Computed values

Crystal & Space group & Method & Log moment slope with log volume & Hydrostatic bulk modulus [GPa] \\
\hline
tetragonal Mg$_{4}$FeRh$_{5}$ & P4/mmm, no. 123 & r2SCAN & 0.33 & 140 \\
orthorhombic La$_{2}$Ti$_{3}$VO$_{10}$ & C222, no. 21 & r2SCAN+U & 0.31 & 151 \\